r²SCANh gives SnGe₁₁N₁₆ (space group Pm, no. 6) a formation enthalpy of -0.1 eV/atom.
r²SCAN predicts that In₂BiS₄ (space group P4/nnc, no. 126) has a cell volume per atom of 28 A^3/atom.
r²SCAN+U predicts that V₂Ca₃O₇ (space group Cmc2₁, no. 36) (remark: without LO-TO splitting) has a top zone-centre optical mode of 746 1/cm.
r²SCAN+U gives MnLiP₃O₉ (space group P-6c2, no. 188) a formation enthalpy of -2.4 eV/atom.
r²SCAN gives GaMg₇ (space group P-6m2, no. 187) a theoretical band-gap energy of 0.0 eV.
HSE predicts that HgMg₂Se₃ (space group Cc, no. 9) has a formation enthalpy of -1.0 eV/atom.
DD-RSH-CAM predicts that ScKHBP₂O₉ (space group P-1, no. 2) has a theoretical band-gap energy of 10.3 eV.
r²SCAN gives the (111) facet of La₄Sb₃S (space group P2/c, no. 13) a work function of 3.3 eV.
r²SCAN predicts that V₄₀LiC₁₆ (space group P1, no. 1) (no spin) has a cell volume per atom of 11 A^3/atom.
r²SCAN+U gives Mo₁₂In₁₁YO₄₈ (space group Cmmm, no. 65) a theoretical band-gap energy of 1.7 eV.
r²SCAN predicts that ZrPd6Bi (space group Fm-3m) has a magnetic moment of 0.0 Bohr magnetons per atom.
r²SCAN predicts that AgCdInS3 (space group Pna21) has a magnetic moment of 0.0 Bohr magnetons per atom.
r²SCAN predicts that the (001) facet of AlTa₃ (space group Cmcm, no. 63) (slab: large) has an E_ads(H) from r2SCAN of -1.20 eV.
r²SCAN+U gives the (31-1) surface of Ca3MnO4 (space group C2/m) an E_ads(H₂O) on a metal or metalloid ion of -1.21 eV, an E_ads(CO) on a metal or metalloid ion of -0.26 eV and an adsorption energy difference (CO minus H₂O) at a metal or metalloid cation site of 0.95 eV.
band alignment in G0W0 (on r²SCAN's bands) predicts that the (0001) facet of HgP₂ (space group P6₃/mmc, no. 194) has an ionization energy (G0W0) of 5.49 eV, an E_vac − E_CBM (G_0W_0) of 4.67 eV, a VBO for holes coming from InP (G₀W₀, most stable face) of -0.49 eV, a minimum carrier injection barrier from InP in G0W0 of -0.49 eV and a conduction-band discontinuity ΔE_C with respect to InP (one-shot GW, lowest-energy surface) of -0.13 eV.
r²SCAN predicts that the (010) facet of ε-tricopper antimonide has a surface formation energy of 0.4 J m-2.
r²SCAN predicts that ZnBa₂O₃ (space group C2/c, no. 15) has an electron DOS mass of 0.39 mₑ, a m*_DOS,h of 6.86 mₑ, a minimum interband spacing to the next-higher band over near-edge electron states of 0.50 eV, an effective electron mass m_n* in the direction of lowest mass of 0.35 mₑ, an electron effective mass in the heaviest direction of 0.44 mₑ and an absolute CBM offset between spin channels of 0.00 eV.
r²SCAN+rVV10 gives Ge2SeS (space group Pmc21) a magnetic moment of 0.0 Bohr magnetons per atom.
HSE06 (on a learned potential's structures, which DFT didn't relax again where its forces were small, with any size correction from that potential's own relaxations, and in HSE06's lattice) predicts that Ga₆La₄O₁₅ (space group Ima2, no. 46) (ion: Li, by: interstitial, directions: 1) has an E_m (Li_i, lowest-barrier path, HSE06) of 1.169 eV.
BEEF-vdW gives Al₂Zn₃Ag₄ (space group P-1, no. 2) a cell volume per atom of 17 A^3/atom.
HSE predicts that AgHgS (space group C2/m) has a theoretical band-gap energy of 2.3 eV.
HSE gives BaLa2Te4 (space group Pnma) a theoretical direct gap E_g^dir of 1.48 eV and a theoretical band gap including spin-orbit coupling of 1.28 eV.
r²SCAN predicts that Cuᵢ in AlFe₄Si₃ (space group P4/mmm, no. 123) (remark: with one Fe atom pushed out of its site, with the framework broken) has an E_b of one added Cu atom of -6.69 eV.
OFR2 predicts that Ti₈GeSi₇ (space group P-1, no. 2) has a cell volume per atom of 15 A^3/atom.